Calculated properties

[TASK] Sb on Si's site near the interface of SiO2 on Si0.75Ge0.25(001) strained to Si, 1.7 Å into the amorphous SiO2 from interface 1, at a site bonded to 4 O (remark: one site in one model; one charge is only metastable; includes a wider rearrangement of the stack; the same calculation in HSE06 missed its lab check): (+1/0) charge transition level above the VBM of Si₀.₇₅Ge₀.₂₅ = -0.33 eV